4H-SiC (P63mc), N on C's site next to a vacancy of Si, 4H polytype, charge -2, spin 1/2, on the hexagonal site of C and the quasi-cubic site of Si, about C1 symmetry, nucleus: C with 3 Si at 1.83 to 1.84 Å, with the most spin
functional: DD-PBE0 on HSE06 geometries
A_iso(¹³C): 108 MHz
dipolar part of the ¹³C hyperfine interaction, (A∥ − A_iso)/2: 56.8 MHz
spin density integrated over the atom's Voronoi cell: 0.651 electrons

diamond (C), F(C) center, charge -2, spin 1/2, about Cs symmetry, nucleus: C with 4 C at 1.48 to 1.56 Å, 1.48 Å from the atom with the most spin, mean of 2 alike
functional: DFT-HSE06
A_iso(¹³C): -23.4 MHz
dipolar part of the ¹³C hyperfine interaction, (A∥ − A_iso)/2: 0.97 MHz
spin density integrated over the atom's Voronoi cell: -0.007 electrons
local s-channel spin population (PAW-sphere projection): -0.004 electrons
atomic p spin population ρp (PAW sphere): -0.016 electrons

GaAs, C(i) center, charge 0, spin 1, about Cs symmetry, nucleus: C with 1 As at 1.84 Å and 2 Ga at 1.97 Å, part of the defect and with the most spin
functional: DD-PBE0 on HSE06 geometries
A_iso(¹³C): 34.4 MHz
dipolar part of the ¹³C hyperfine interaction, (A∥ − A_iso)/2: 27.3 MHz
spin density integrated over the atom's Voronoi cell: 0.743 electrons

wurtzite AlN (P63mc), C on Al's site, charge 0, spin 1/2, about Cs symmetry, nucleus: C with 3 N at 1.48 to 1.49 Å, part of the defect and with the most spin
functional: PBEsol on HSE06 geometries
A_iso(¹³C): 74.9 MHz
dipolar part of the ¹³C hyperfine interaction, (A∥ − A_iso)/2: 66.0 MHz
spin density integrated over the atom's Voronoi cell: 0.558 electrons

Si, C(Si)-C(i) associate, charge -1, spin 1/2, about C2v symmetry, nucleus: C with 1 C at 1.44 Å and 2 Si at 1.85 Å, part of the defect, 1.44 Å from the atom with the most spin
functional: DFT-HSE06
A_iso(¹³C): -21.3 MHz
dipolar part of the ¹³C hyperfine interaction, (A∥ − A_iso)/2: 2.12 MHz
spin density integrated over the atom's Voronoi cell: 0.027 electrons
local s-channel spin population (PAW-sphere projection): -0.003 electrons
atomic p spin population ρp (PAW sphere): 0.003 electrons

wurtzite ZnO (P63mc), C on O's site, charge -1, spin 1/2, about C1 symmetry, nucleus: C with 4 Zn at 1.95 to 1.97 Å, part of the defect and with the most spin
functional: DD-PBE0 on HSE06 geometries
A_iso(¹³C): 38.3 MHz
dipolar part of the ¹³C hyperfine interaction, (A∥ − A_iso)/2: 54.2 MHz
spin density integrated over the atom's Voronoi cell: 0.623 electrons

HfZrO4 (Pc), C on O's site next to a vacancy of O, polar orthorhombic phase, Hf and Zr in alternate (001) planes, charge -1, spin 1/2, on the O site with 1 Hf and 2 Zr at a mean 2.11 Å and the O site with 2 Hf and 2 Zr at a mean 2.19 Å, about C1 symmetry, nucleus: C with 2 Zr at 2.08 to 2.18 Å and 2 Hf at 2.12 to 2.15 Å, part of the defect, 4.43 Å from the atom with the most spin
functional: PBEsol on HSE06 geometries
remark: this charge is never the stable one
A_iso(¹³C): 6.01 MHz
dipolar part of the ¹³C hyperfine interaction, (A∥ − A_iso)/2: 4.26 MHz
spin density integrated over the atom's Voronoi cell: 0.060 electrons